Formula	System	Functional	Remark	Result
a-InGaO (In:Ga = 3:1)	O atom (bonded to 3 In; 3.22 Å from the defect) at interstitial H (charge -1; as a hydroxyl; nearest metals In at 2.4 Å, In at 2.5 Å, In at 2.6 Å, Ga at 2.9 Å and In at 2.9 Å)	DFT-r2SCAN	not checked against measurements; a learned potential made the glass; it may ionize in a larger cell; metals trap two of the electrons, and in HSE06 such forms are almost never as stable as charge +1; without the cell's charged background, about 0.2 eV higher per unit of positive charge; with the core hole its sign may differ	initial-state ΔBE(O 1s) vs. the O mean in the defect-free film -0.05 eV; initial-state O 1s core-level binding energy shift relative to the same atom in the defect-free structure -0.05 eV
a-InGaZnO (In:Ga:Zn = 3:1:2)	O atom (bonded to 2 In and 1 Zn; 3.52 Å from the defect) at an O vacancy (charge +2; the missing O was bonded to 1 In and 3 Zn; nearest metals Zn at 2.2 Å, In at 2.3 Å, Zn at 2.5 Å, Zn at 2.5 Å and Zn at 3.4 Å)	DFT-r2SCAN	not checked against measurements; a learned potential made the glass; without the cell's charged background, about 0.2 eV higher per unit of positive charge; with the core hole its sign may differ	initial-state ΔBE(O 1s) vs. the O mean in the defect-free film 0.18 eV; initial-state O 1s core-level binding energy shift relative to the same atom in the defect-free structure 0.06 eV
a-InGaZnO4 model prepared by cooling at 270 K/ps	O atom (bonded to 3 In and 2 Ga; to 3 In and 1 Ga without the defect; 2.82 Å from the defect) at an O vacancy (charge +2; the missing O was bonded to 3 In and 1 Ga; nearest metals In at 2.2 Å, In at 2.3 Å, Ga at 2.3 Å, In at 2.7 Å and In at 3.4 Å)	DFT-r2SCAN	not checked against measurements; a learned potential made the glass; the structure isn't a minimum in HSE06; without the cell's charged background, about 0.2 eV higher per unit of positive charge; with the core hole its sign may differ	initial-state ΔBE(O 1s) vs. the O mean in the defect-free film 0.58 eV; initial-state O 1s core-level binding energy shift relative to the same atom in the defect-free structure 0.14 eV
amorphous In-Ga-Zn oxide (In:Ga:Zn = 2:3:1)	O atom (bonded to 1 In and 2 Ga; 3.28 Å from the defect) at interstitial H (charge +1; as a hydroxyl; nearest metals Ga at 2.4 Å, Ga at 2.5 Å, Ga at 2.8 Å, Ga at 2.8 Å and In at 3.2 Å)	DFT-r2SCAN	not checked against measurements; a learned potential made the glass; without the cell's charged background, about 0.2 eV higher per unit of positive charge; with the core hole its sign may differ	initial-state ΔBE(O 1s) vs. the O mean in the defect-free film -0.40 eV; initial-state O 1s core-level binding energy shift relative to the same atom in the defect-free structure 0.08 eV
a-InGaZnO (In:Ga:Zn = 1:1:4)	O atom (bonded to 1 In, 1 Ga and 1 Zn; 2.44 Å from the defect) at interstitial H (charge -1; as a hydroxyl; nearest metals Zn at 2.4 Å, Zn at 2.4 Å, Ga at 3.1 Å, In at 3.4 Å and Ga at 3.4 Å)	DFT-r2SCAN	not checked against measurements; a learned potential made the glass; metals trap two of the electrons, and in HSE06 such forms are almost never as stable as charge +1; without the cell's charged background, about 0.2 eV higher per unit of positive charge; with the core hole its sign may differ	initial-state ΔBE(O 1s) vs. the O mean in the defect-free film -0.52 eV; initial-state O 1s core-level binding energy shift relative to the same atom in the defect-free structure -0.08 eV
amorphous Ga2O3	O atom (bonded to 3 Ga; 3.89 Å from the defect) at interstitial H (charge -1; as a hydroxyl; nearest metals Ga at 2.2 Å, Ga at 2.7 Å, Ga at 3.0 Å, Ga at 3.2 Å and Ga at 3.3 Å)	DFT-r2SCAN	not checked against measurements; a learned potential made the glass; metals trap two of the electrons, and in HSE06 such forms are almost never as stable as charge +1; includes a lasting rearrangement of the glass; without the cell's charged background, about 0.2 eV higher per unit of positive charge; with the core hole its sign may differ	initial-state ΔBE(O 1s) vs. the O mean in the defect-free film 0.02 eV; initial-state O 1s core-level binding energy shift relative to the same atom in the defect-free structure -0.05 eV
a-InGaZnO (In:Ga:Zn = 10:1:1)	O atom (bonded to 2 In and 1 Ga; 3.60 Å from the defect) at interstitial H (charge +1; as a hydroxyl; nearest metals Zn at 2.4 Å, In at 2.6 Å, Ga at 2.6 Å, In at 2.7 Å and In at 2.8 Å)	DFT-r2SCAN	not checked against measurements; a learned potential made the glass; without the cell's charged background, about 0.2 eV higher per unit of positive charge; with the core hole its sign may differ	initial-state ΔBE(O 1s) vs. the O mean in the defect-free film 0.18 eV; initial-state O 1s core-level binding energy shift relative to the same atom in the defect-free structure 0.01 eV
a-InGaZnO (In:Ga:Zn = 2:1:2)	O atom (bonded to 1 In and 3 Zn; 3.74 Å from the defect) at interstitial H (charge -1; as a hydroxyl; nearest metals Zn at 2.4 Å, Zn at 2.4 Å, Zn at 2.6 Å, In at 2.9 Å and In at 3.0 Å)	DFT-r2SCAN	not checked against measurements; a learned potential made the glass; it may ionize in a larger cell; metals trap two of the electrons, and in HSE06 such forms are almost never as stable as charge +1; includes a lasting rearrangement of the glass; without the cell's charged background, about 0.2 eV higher per unit of positive charge; with the core hole its sign may differ	initial-state ΔBE(O 1s) vs. the O mean in the defect-free film -0.23 eV; initial-state O 1s core-level binding energy shift relative to the same atom in the defect-free structure -0.05 eV
amorphous Ga-Zn oxide (Ga:Zn = 1:2)	O atom (bonded to 1 Ga and 3 Zn; 2.79 Å from the defect) at interstitial H (charge -1; as H on metal; nearest metals Zn at 1.6 Å, Zn at 1.8 Å, Ga at 2.8 Å, Ga at 2.9 Å and Ga at 3.1 Å)	DFT-r2SCAN	not checked against measurements; a learned potential made the glass; usually not the lowest form at this charge; without the cell's charged background, about 0.2 eV higher per unit of positive charge; with the core hole its sign may differ	initial-state ΔBE(O 1s) vs. the O mean in the defect-free film 0.17 eV; initial-state O 1s core-level binding energy shift relative to the same atom in the defect-free structure -0.32 eV
a-InGaZnO (In:Ga:Zn = 4:2:3)	O atom (neighbours In at 2.07 Å (which has 5 O), In at 2.09 Å (4 O), In at 2.20 Å (6 O); 2.55 Å from the defect) at an O vacancy holding one H (charge +1; as H on metal; the missing O was bonded to 3 In; nearest metals In at 2.1 Å, In at 2.2 Å, In at 2.4 Å, In at 3.1 Å and In at 3.2 Å)	DFT-r2SCAN	not checked against measurements; a learned potential made the glass; without the cell's charged background, about 0.2 eV higher per unit of positive charge; with the core hole its sign may differ	initial-state ΔBE(O 1s) vs. the O mean in the defect-free film 0.19 eV; initial-state O 1s core-level binding energy shift relative to the same atom in the defect-free structure 0.38 eV
amorphous In-Ga-Zn oxide (In:Ga:Zn = 5:1:6)	O atom (bonded to 3 In and 1 Zn; 2.58 Å from the defect) at an O vacancy holding two H (charge +2; as one H on metal and a hydroxyl; the missing O was bonded to 1 In, 1 Ga and 1 Zn; nearest metals Zn at 1.7 Å, Ga at 2.0 Å, In at 2.8 Å, Zn at 3.3 Å and Zn at 3.3 Å)	DFT-r2SCAN	not checked against measurements; a learned potential made the glass; without the cell's charged background, about 0.2 eV higher per unit of positive charge; with the core hole its sign may differ	initial-state ΔBE(O 1s) vs. the O mean in the defect-free film 0.88 eV; initial-state O 1s core-level binding energy shift relative to the same atom in the defect-free structure 0.21 eV
amorphous In-Ga oxide (In:Ga = 2:1)	O atom (of a hydroxyl; neighbours In at 2.17 Å (which has 6 O), In at 2.19 Å (6 O), In at 2.24 Å (6 O); H at 1.013 Å; 1.01 Å from the defect) at interstitial H (charge +1; as a hydroxyl; nearest metals In at 2.4 Å, In at 2.6 Å, In at 2.7 Å, In at 2.7 Å and Ga at 2.9 Å)	DFT-r2SCAN	not checked against measurements; a learned potential made the glass; without the cell's charged background, about 0.2 eV higher per unit of positive charge; with the core hole its sign may differ	initial-state ΔBE(O 1s) vs. the O mean in the defect-free film 0.78 eV; initial-state O 1s core-level binding energy shift relative to the same atom in the defect-free structure 1.59 eV
a-InGaZnO (In:Ga:Zn = 2:1:1)	O atom (bonded to 1 In and 3 Zn; 3.12 Å from the defect) (the higher in shift of 2 such) at interstitial H (charge -1; as H on metal; nearest metals Zn at 1.6 Å, In at 2.1 Å, Ga at 2.7 Å, Zn at 2.8 Å and In at 3.2 Å)	DFT-r2SCAN	not checked against measurements; a learned potential made the glass; usually not the lowest form at this charge; without the cell's charged background, about 0.2 eV higher per unit of positive charge; with the core hole its sign may differ	initial-state ΔBE(O 1s) vs. the O mean in the defect-free film 0.16 eV; initial-state O 1s core-level binding energy shift relative to the same atom in the defect-free structure 0.24 eV
amorphous In-Zn oxide (In:Zn = 1:3)	O atom (bonded to 1 In and 3 Zn; 3.67 Å from the defect) at interstitial H (charge -1; as a hydroxyl; nearest metals In at 2.4 Å, Zn at 2.5 Å, Zn at 2.6 Å, Zn at 2.8 Å and Zn at 2.9 Å)	DFT-r2SCAN	not checked against measurements; a learned potential made the glass; it may ionize in a larger cell; metals trap two of the electrons, and in HSE06 such forms are almost never as stable as charge +1; includes a lasting rearrangement of the glass; without the cell's charged background, about 0.2 eV higher per unit of positive charge; with the core hole its sign may differ	initial-state ΔBE(O 1s) vs. the O mean in the defect-free film 0.44 eV; initial-state O 1s core-level binding energy shift relative to the same atom in the defect-free structure 0.05 eV
amorphous In-Ga-Zn oxide (In:Ga:Zn = 1:3:6)	O atom (bonded to 1 In, 1 Ga and 2 Zn; 2.99 Å from the defect) at interstitial H (charge -1; as H on metal; nearest metals Ga at 1.6 Å, Zn at 2.1 Å, In at 2.7 Å, Zn at 3.2 Å and Ga at 3.3 Å)	DFT-r2SCAN	not checked against measurements; a learned potential made the glass; usually not the lowest form at this charge; includes a lasting rearrangement of the glass; without the cell's charged background, about 0.2 eV higher per unit of positive charge; with the core hole its sign may differ	initial-state ΔBE(O 1s) vs. the O mean in the defect-free film 0.09 eV; initial-state O 1s core-level binding energy shift relative to the same atom in the defect-free structure 0.00 eV
a-GaZnO (Ga:Zn = 2:1)	O atom (bonded to 1 Ga and 3 Zn; 3.37 Å from the defect) at interstitial H (charge +1; as a hydroxyl; nearest metals Ga at 2.4 Å, Ga at 2.5 Å, Zn at 2.8 Å, Zn at 2.9 Å and Zn at 3.3 Å)	DFT-r2SCAN	not checked against measurements; a learned potential made the glass; includes a lasting rearrangement of the glass; without the cell's charged background, about 0.2 eV higher per unit of positive charge; with the core hole its sign may differ	initial-state ΔBE(O 1s) vs. the O mean in the defect-free film -0.70 eV; initial-state O 1s core-level binding energy shift relative to the same atom in the defect-free structure 0.03 eV
a-GaZnO (Ga:Zn = 5:1)	O atom (bonded to 3 Ga; 2.66 Å from the defect) at an O vacancy holding two H (charge 0; as two H on metals; the missing O was bonded to 3 Ga; nearest metals Ga at 1.6 Å, Ga at 2.0 Å, Ga at 2.1 Å, Ga at 3.5 Å and Ga at 3.5 Å)	DFT-r2SCAN	not checked against measurements; a learned potential made the glass; with the core hole its sign may differ	initial-state ΔBE(O 1s) vs. the O mean in the defect-free film -0.09 eV; initial-state O 1s core-level binding energy shift relative to the same atom in the defect-free structure -0.11 eV
a-InGaO (In:Ga = 1:1)	O atom (bonded to 3 In and 1 Ga; 2.52 Å from the defect) at an O vacancy holding two H (charge 0; as two H on metals; the missing O was bonded to 1 In and 2 Ga; nearest metals Ga at 1.9 Å, Ga at 2.0 Å, In at 2.2 Å, In at 3.5 Å and Ga at 3.7 Å)	DFT-r2SCAN	not checked against measurements; a learned potential made the glass; with the core hole its sign may differ	initial-state ΔBE(O 1s) vs. the O mean in the defect-free film 0.70 eV; initial-state O 1s core-level binding energy shift relative to the same atom in the defect-free structure -0.11 eV
amorphous Ga-Zn oxide (Ga:Zn = 1:1)	O atom (bonded to 2 Ga and 1 Zn; 2.93 Å from the defect) at an O vacancy (charge 0; the missing O was bonded to 2 Ga and 2 Zn; nearest metals Ga at 1.4 Å, Ga at 1.6 Å, Zn at 2.3 Å, Zn at 2.8 Å and Zn at 2.9 Å)	DFT-r2SCAN	not checked against measurements; a learned potential made the glass; with the core hole its sign may differ	initial-state ΔBE(O 1s) vs. the O mean in the defect-free film -0.22 eV; initial-state O 1s core-level binding energy shift relative to the same atom in the defect-free structure -0.23 eV
a-InGaZnO (In:Ga:Zn = 1:1:2)	O atom (of a hydroxyl; neighbours In at 2.17 Å (which has 5 O), Zn at 2.26 Å (6 O), In at 2.27 Å (5 O); H at 0.971 Å; 0.97 Å from the defect) at interstitial H (charge +1; as a hydroxyl; nearest metals In at 2.5 Å, In at 2.6 Å, Zn at 2.7 Å, In at 2.8 Å and Zn at 2.8 Å)	DFT-r2SCAN	not checked against measurements; a learned potential made the glass; without the cell's charged background, about 0.2 eV higher per unit of positive charge; with the core hole its sign may differ	initial-state ΔBE(O 1s) vs. the O mean in the defect-free film 0.76 eV; initial-state O 1s core-level binding energy shift relative to the same atom in the defect-free structure 1.41 eV
a-InGaZnO (In:Ga:Zn = 1:2:1)	O atom (bonded to 1 In, 2 Ga and 1 Zn; 3.88 Å from the defect) at an O vacancy holding one H (charge -1; as H on metal; the missing O was bonded to 3 Ga; nearest metals Ga at 1.4 Å, Zn at 2.0 Å, Ga at 2.3 Å, Zn at 3.0 Å and Ga at 3.2 Å)	DFT-r2SCAN	not checked against measurements; a learned potential made the glass; metals trap two of the electrons, and in HSE06 such forms are almost never as stable as charge +1; without the cell's charged background, about 0.2 eV higher per unit of positive charge; with the core hole its sign may differ	initial-state ΔBE(O 1s) vs. the O mean in the defect-free film 0.06 eV; initial-state O 1s core-level binding energy shift relative to the same atom in the defect-free structure -0.06 eV
a-InGaZnO (In:Ga:Zn = 1:3:2)	O atom (neighbours Ga at 1.88 Å (which has 5 O), Ga at 2.01 Å (5 O), Ga at 2.03 Å (5 O), Zn at 2.18 Å (5 O)), defect-free quenched configuration #7	DFT-r2SCAN	not checked against measurements; a learned potential made the glass	initial-state ΔBE(O 1s) vs. the O mean in the defect-free film -0.05 eV
amorphous In-Ga-Zn oxide (In:Ga:Zn = 2:2:1)	O atom (bonded to 3 In; 2.54 Å from the defect) at interstitial H (charge -1; as H on metal; nearest metals Ga at 1.8 Å, In at 2.0 Å, In at 2.7 Å, In at 3.0 Å and Ga at 3.0 Å)	DFT-r2SCAN	not checked against measurements; a learned potential made the glass; usually not the lowest form at this charge; without the cell's charged background, about 0.2 eV higher per unit of positive charge; with the core hole its sign may differ	initial-state ΔBE(O 1s) vs. the O mean in the defect-free film -0.02 eV; initial-state O 1s core-level binding energy shift relative to the same atom in the defect-free structure -0.12 eV
a-InGaZnO (In:Ga:Zn = 2:1:3)	O atom (bonded to 1 In, 1 Ga and 2 Zn; 3.04 Å from the defect) at an O vacancy (charge 0; the missing O was bonded to 1 In, 2 Ga and 1 Zn; nearest metals Ga at 1.5 Å, In at 1.9 Å, Zn at 2.0 Å, Ga at 2.4 Å and In at 3.2 Å)	DFT-r2SCAN	not checked against measurements; a learned potential made the glass; with the core hole its sign may differ	initial-state ΔBE(O 1s) vs. the O mean in the defect-free film 0.35 eV; initial-state O 1s core-level binding energy shift relative to the same atom in the defect-free structure -0.28 eV
a-InGaO (In:Ga = 1:5)	O atom (bonded to 2 In and 1 Ga; 3.62 Å from the defect) at interstitial H (charge +1; as a hydroxyl; nearest metals Ga at 2.4 Å, Ga at 2.5 Å, In at 2.7 Å, Ga at 2.8 Å and Ga at 3.0 Å)	DFT-r2SCAN	not checked against measurements; a learned potential made the glass; without the cell's charged background, about 0.2 eV higher per unit of positive charge; with the core hole its sign may differ	initial-state ΔBE(O 1s) vs. the O mean in the defect-free film -0.18 eV; initial-state O 1s core-level binding energy shift relative to the same atom in the defect-free structure 0.12 eV
a-InZnO (In:Zn = 1:2)	O atom (bonded to 3 In and 1 Zn; 3.31 Å from the defect) at interstitial H (charge +1; as a hydroxyl; nearest metals Zn at 2.5 Å, Zn at 2.6 Å, In at 2.6 Å, In at 2.6 Å and Zn at 2.8 Å)	DFT-r2SCAN	not checked against measurements; a learned potential made the glass; without the cell's charged background, about 0.2 eV higher per unit of positive charge; with the core hole its sign may differ	initial-state ΔBE(O 1s) vs. the O mean in the defect-free film 0.07 eV; initial-state O 1s core-level binding energy shift relative to the same atom in the defect-free structure 0.13 eV
amorphous In-Ga-Zn oxide (In:Ga:Zn = 5:1:3)	O atom (bonded to 2 In and 2 Zn; 2.88 Å from the defect) at an O vacancy (charge 0; the missing O was bonded to 3 In and 1 Zn; nearest metals In at 1.7 Å, In at 1.8 Å, In at 2.7 Å, Zn at 2.7 Å and In at 3.6 Å)	DFT-r2SCAN	not checked against measurements; a learned potential made the glass; with the core hole its sign may differ	initial-state ΔBE(O 1s) vs. the O mean in the defect-free film 0.22 eV; initial-state O 1s core-level binding energy shift relative to the same atom in the defect-free structure 0.00 eV
amorphous In-Zn oxide (In:Zn = 1:1)	O atom (bonded to 1 In and 3 Zn; 3.13 Å from the defect) at an O vacancy (charge 0; the missing O was bonded to 1 In and 3 Zn; nearest metals In at 1.7 Å, Zn at 1.7 Å, Zn at 1.7 Å, Zn at 2.6 Å and Zn at 3.3 Å)	DFT-r2SCAN	not checked against measurements; a learned potential made the glass; with the core hole its sign may differ	initial-state ΔBE(O 1s) vs. the O mean in the defect-free film 0.17 eV; initial-state O 1s core-level binding energy shift relative to the same atom in the defect-free structure 0.16 eV